Formula	System	Functional	Remark	Result
thermal ALD of TiAl on Al-terminated γ-TiAl(110) from TiBr4, then AlH(CH3)2	doses: 10 Pa for 2 s then 100 Pa for 10 s, with 5 s purges	a mean-field microkinetic model on optB88-vdW//rev-vdW-DF2 (worse than guessing on published processes)	this model missed its lab check; some by-products' volatility is assumed; saturation is unsure, as dense layers rebuild the surface; self-limited growth, off the film's composition, with solid TiC favoured; the amount may depend on the film's assumed reach	net Al gain per ALD cycle at a substrate temperature of 300 °C 15 atoms/nm²; net Ti gain per ALD cycle at a substrate temperature of 300 °C 4.9 atoms/nm²
thermal ALD of RuAl on Al-terminated RuAl(100) from Ru(EtCp)2, then Al(CH3)3, then H2	doses: 10 Pa for 2 s then 100 Pa for 10 s then 100 Pa for 10 s, with 5 s purges	a mean-field microkinetic model on optB88-vdW//rev-vdW-DF2 (worse than guessing on published processes)	this model missed its lab check; depends on steps whose barriers are unknown; the model has no sink for the precursor's carbon, so any that stays limits growth; the cycles deposit an excess of the co-reactant's metal, with solid C favoured; the co-reactant alone keeps depositing its own metal	net Al gain per ALD cycle at a substrate temperature of 400 °C 2.4 atoms/nm²; net Ru gain per ALD cycle at a substrate temperature of 400 °C 0.00 atoms/nm²